At the DFT-LDA level, GaP3O9 [Cc] shows an electron effective mass of 0.58 m_e.
At the AM05 level, the rubidium cadmium bromide RbCdBr3 [Pm-3m] shows an electron effective mass of 0.13 m_e.
According to DFT (PBE), Cs2SnBr2I4 [Imm2] has an electron effective mass of 0.31 m_e.
According to DFT (PBE), KTl2Li3I3Br3 [Cm] (remark: doubtful) has an electron effective mass of 0.54 m_e.